Simulation summary

Compound; Space group; Case; Theory; Remark; Result
an O vacancy near the interface of Al2O3 on cation-terminated In0.5Ga0.5As(001); -; 4.5 Å into the amorphous Al2O3 from interface 2, the lower cation-terminated (001) face of In0.5Ga0.5As against Al2O3, at a site bonded to 3 Al, Fermi level at the VBM of In0.5Ga0.5As, against O2 molecules; HSE; "one site in one model; not checked against measurements"; "formation energy of the +1 charge state 4.68 eV; formation energy of the 0 charge state 6.65 eV"
bare copper(111); -; "reaction SiH3(NiPr2) → C6H16NSi* + H* (by C-H scission; SiH3(NiPr2) = (diisopropylamino)silane) at a full inhibitor layer of aniline (bound by aniline → C6H6N* + ½ H2; 5.4 per nm²), simulation cell cross-section 1.48 nm²"; r2SCAN+rVV10; "not checked against measurements; a surface atom is drawn up, over an unknown barrier; from a constrained structure, not a true saddle"; "apparent barrier (transition state vs. separated reactants) 3.19 eV; surface reaction barrier starting from the adsorbed state 3.61 eV; increase in TS energy caused by the inhibitor, relative to the uninhibited surface, each at its best site 3.35 eV"
gas-phase reaction Al(CH3)3 + SiH(OSiH3)3 → AlH(CH3)2 + Si(CH3)(OSiH3)3; -; "second reactant: a molecular model of a hydride; surface modeled: silica"; ωB97M-V//ωB97X-D3(BJ); not checked against measurements; "enthalpy change of the reaction at 298 K -15.5 kJ mol⁻¹; ΔrG(100 °C, 1 bar) -14.6 kJ mol⁻¹; ΔrG(200 °C, 1 bar) -14.8 kJ mol⁻¹; ΔrG(300 °C, 1 bar) -15.2 kJ mol⁻¹; ΔrG(400 °C, 1 bar) -15.7 kJ mol⁻¹"
amorphous InGaZnO4; -; "Zn atom (bonded to 5 O; 3.75 Å from the defect) at interstitial H (charge -1; as a hydroxyl; nearest metals Zn at 2.3 Å, Zn at 2.5 Å, Ga at 2.6 Å, Zn at 2.6 Å and Ga at 2.7 Å)"; r²SCAN; "not checked against measurements; a learned potential made the glass; metals trap two of the electrons, and in HSE06 such forms are almost never as stable as charge +1; without the cell's charged background, about 0.2 eV higher per unit of positive charge; with the core hole its sign may differ"; "initial-state Zn 1s core-level binding energy shift relative to the Zn average in the defect-free film -0.31 eV; defect-induced initial-state shift in the Zn 1s binding energy of the same atom -0.17 eV"
O diffusion from a deeper to a shallower site at Ni/Si-terminated NiSi(111); -; axes b < a < c, 1.3 O atoms/nm², from its most stable site up to 2.15 Å deep to that on the surface; rev-vdW-DF2; "not checked against measurements; a host atom moved far off its site; metastable, as a structure with a displaced host atom lies over 1 eV lower; rough, as the saddle is mainly a motion of other atoms; the saddle leads to a state with a displaced host atom"; "ZPE-corrected barrier minus uncorrected barrier -0.02 eV; prefactor of the rate constant at 300 °C 7.5e+12 s⁻¹"
BH2OC(CH3)(CHC(CH3)(O)) adsorbed on the Rh(211) surface; -; -; r2SCAN+rVV10//rev-vdW-DF2; "the same calculation in rev-vdW-DF2 missed its lab check on binding energies; some starts fell apart, so it may be short-lived; the slab's lower magnetic state isn't used"; "adsorption free energy in the harmonic approximation at 200 °C and 10 Pa -1.92 eV; adsorption free energy in the harmonic approximation at 300 °C and 10 Pa -1.62 eV; adsorption free energy in the harmonic approximation at 400 °C and 10 Pa -1.32 eV"
the reaction SiH2Br2* → SiH2Br* + Br* on Si-terminated TaSi2(10-12); -; -; rev-vdW-DF2; not checked against measurements; ΔrE for separately adsorbed species -0.79 eV
bare ruthenium(0001); -; "reaction Ru(EtCp)2 → C14H17Ru* + H* (by C-H scission; Ru(EtCp)2 = bis(ethylcyclopentadienyl)ruthenium) at a full inhibitor layer of 2,2,6,6-tetramethyl-3,5-heptanedione (enol) (bound by Hthd → C11H19O2* + ½ H2; 1.9 per nm²), simulation cell cross-section 1.57 nm²"; r2SCAN+rVV10; "not checked against measurements; an unconfirmed saddle"; "apparent barrier (transition state vs. separated reactants) 0.99 eV; surface reaction barrier starting from the adsorbed state 1.64 eV; increase in TS energy caused by the inhibitor, relative to the uninhibited surface, each at its best site 3.28 eV"
gas-phase reaction Ba(OEt)2 → BaH(OEt) + MeCHO; -; -; PBE0-D3(BJ); not checked against measurements; "reaction enthalpy ΔHr at T = 298 K 233.5 kJ mol⁻¹; entropy change of the reaction at 298 K and 1 bar 168 J/(mol K)"
isolated system of one neutral iron atom and one neutral nickel atom; -; lowest unrestricted SCF solution located; scalar-relativistic r2SCAN; -; "net number of unpaired spins at a separation of 0.25 Å 2; net number of unpaired spins at a separation of 0.35 Å 2; net number of unpaired spins at a separation of 0.4 Å 2; net number of unpaired spins at a separation of 0.45 Å 2; net number of unpaired spins at a separation of 0.6 Å 4; net number of unpaired spins at a separation of 0.7 Å 2"
model SiOCH: methylated a-SiO2, 2.8 Si-CH3 nm⁻², 1.4 OH nm⁻²; -; "reaction [C4H11NSi]H* + RuO4 → [C4H11NSi]ORuO2(OH)* at a full inhibitor layer of bis(dimethylamino)dimethylsilane (bound by SiMe2(NMe2)2 + H* → SiC4H12N* + C2H7N; 0.7 per nm²), 1.45 nm² slab cell, gas phase at 10 Pa"; transition-state theory on r2SCAN+rVV10; "not checked against measurements; one patch of a glass that a learned potential made; the slab may have a lower form; with estimated vibrations"; "Ea(from adsorbed state, 250 °C) in the Arrhenius rate law 0.25 eV; log10 of the prefactor of the reaction from the adsorbed state in s⁻¹ at 250 °C 12.5; log10(k/s⁻¹) from the adsorbed state at 250 °C 10.1; log10 of the reverse rate constant in s⁻¹ at 250 °C 2.8; log₁₀ of the forward reaction rate per surface site (s⁻¹) at 250 °C, back reaction ignored 3.2"
gaseous Nb(NH2)⁺; -; quartet, cation of: amidoniobium; ωB97X-D3(BJ); -; distance between Nb and N 1.919 Å
5-layer stack of WSe2 in AbA BcB CbC BaB AbA stacking; -; atomic planes listed from the bottom, A/B/C for anions and a/b/c for cations; HSE06 on r2SCAN+rVV10 geometries; not checked against measurements; "ΔV (electrostatic potential averaged over atomic sites, layer 2 − layer 1, counted from the bottom) -36.5 mV; ΔV (electrostatic potential averaged over atomic sites, layer 3 − layer 2, counted from the bottom) -0.8 mV; ΔV (electrostatic potential averaged over atomic sites, layer 4 − layer 3, counted from the bottom) -44.8 mV; ΔV (electrostatic potential averaged over atomic sites, layer 5 − layer 4, counted from the bottom) -8.2 mV"
InAs; F-43m; Sn on In's site at the antiphase boundary on (110), after sliding sideways from the ideal structure, charge +1; HSE06 on r2SCAN geometries; "not checked against measurements; the reference site may not be converged"; E_seg at the site nearest the fault plane, negative for binding -0.295 eV
Si(110):F (1 F per top Si); -; "etch step (*Si)SiF3 → *SiF + SiF2(g) (SiF2 leaving; once the site has reacted with 2 F2), supercell cross-section 1.25 nm²"; RPBE//r2SCAN+rVV10; "r2SCAN+rVV10 missed its lab check on barriers; may include the relief of strain in an etched pit"; Ea,rev (from adsorbed products) 1.08 eV
Al(CH3)2Cl* dissociation to Al(CH3)Cl* and CH3* on the Al-terminated θ-CuAl2(001) surface at a precoverage of 6.8 CH3 nm⁻²; -; cell cross-section 1.46 nm^2; r2SCAN+rVV10//rev-vdW-DF2; "the same calculation in rev-vdW-DF2 missed its lab check on clean surfaces' barriers; the surface itself rearranges; the layer rearranges into a higher form than its reference, and a lower one may exist"; "forward activation barrier from the adsorbed reactant 0.95 eV; energy of the activated complex relative to the reactant in the gas phase 0.33 eV"
solid Sn(C5H10NO2)4 (C5H10NO2 has SMILES CCN(CC)C(=O)[O-]); -; molecular crystal, space group C2/c, Z = 2 in the primitive cell; r2SCAN+rVV10//rev-vdW-DF2; the same calculation in rev-vdW-DF2 missed its lab check on differences between like compounds; "sublimation energy excluding zero-point and thermal contributions 218.7 kJ mol⁻¹; heat of sublimation at 298 K (approximated as static energy − 2RT) 213.8 kJ mol⁻¹"
bare TiN(100); -; "reaction IMe → C5H8N2* (in which its C bonds to the surface's N; IMe = 1,3-dimethylimidazol-2-ylidene), 1.16 nm² cell, gas at 10 Pa"; transition-state theory on rev-vdW-DF2//r2SCAN+rVV10; "this method missed its lab check on sticking probabilities; the product can fall back, so it assumes a further step that takes 1 s"; "log10(r_net / s⁻¹) per site at 150 °C, competing reactions neglected -3.9; log10(r_net / s⁻¹) per site at 250 °C, competing reactions neglected -4.4; log10(r_net / s⁻¹) per site at 350 °C, competing reactions neglected -6.1; log10(r_net / s⁻¹) per site at 450 °C, competing reactions neglected -7.3"
OH-terminated amorphous Al2O3 (7.2 OH nm⁻²); -; "reaction BuNH2* → BuNH2 at a full inhibitor layer of butylamine (bound by BuNH2 + OH* → C4H10N* + H2O; 3.6 per nm²), simulation cell cross-section 1.11 nm²"; transition-state theory on optB88-vdW//r2SCAN+rVV10; "r2SCAN+rVV10 missed its lab check on layers' densities and losses; no saddle was found; one patch of a glass that a learned potential made; other bonds change too; the loss may only thin the layer; the slab has a lower form"; "log10(r_net / s⁻¹) per site at 150 °C, competing reactions neglected 3.4; log10(r_net / s⁻¹) per site at 250 °C, competing reactions neglected 5.8; log10(r_net / s⁻¹) per site at 350 °C, competing reactions neglected 7.5; log10(r_net / s⁻¹) per site at 450 °C, competing reactions neglected 8.7"
aluminum nitride; -; B at the N position (B_N), q = -2; r²SCAN; -; off-centre shift of boron relative to the lattice site 0.18 Å
disordered RuO2 layer on Ru(0001), with 3.8 OH per nm² (a model of ruthenium's native oxide); -; "reaction Hacac → C5H7O2* + H* (by C-H scission; Hacac = acetylacetone (enol)), 1.57 nm² cell, gas at 10 Pa"; transition-state theory on optB88-vdW//r2SCAN+rVV10; "r2SCAN+rVV10 missed its lab check on sticking probabilities; a structure isn't fully relaxed; its electronic state is in doubt; one patch of a glass that a learned potential made; the path was followed in a higher electronic state; the product can fall back, so it assumes a further step that takes 1 s; with estimated vibrations"; "log10(r_net / s⁻¹) per site at 150 °C, competing reactions neglected -4.5; log10(r_net / s⁻¹) per site at 250 °C, competing reactions neglected -6.5; log10(r_net / s⁻¹) per site at 350 °C, competing reactions neglected -7.9; log10(r_net / s⁻¹) per site at 450 °C, competing reactions neglected -8.8"
amorphous SiBCN with 8% H (modelled as Si28B24N54C8H10); -; reaction Si-C + H2O → Si-OH + H-C of one molecule with one Si-C bond, at one 1.81 Å bond picked as typical, with the attacked Si bonded to 2 N and 2 C, and the leaving C to 2 B and 2 Si at angles of 81°, 104° and 132° to the bond; r2SCAN on r2SCAN+rVV10 geometries; "barely checked against measurements; the glass is a bond-switching model; other bonds change too; this glass's gap and easiest reactions may be those of defects; probably about 0.2 eV too low, to judge by coupled cluster on molecules; the attacked bond doesn't fully break"; "E(TS) − E(free molecule) − E(empty glass) 2.54 eV; transition-state energy above the molecule's lowest state beside the bond 3.07 eV"
isolated Co adatom on Co(0001) with 0.25 ML of Ta substituted into the surface layer; -; -; r2SCAN+rVV10; "not checked against measurements; the added element's arrangement is assumed"; "Ea for hopping along the fast-diffusion direction 0.735 eV; barrier for replacement of a surface-layer atom by the adatom (exchange process) 1.119 eV"
gaseous InF3⁻; -; doublet, anion of: indium trifluoride; ωB97X-D3(BJ); -; ZPE correction 0.117 eV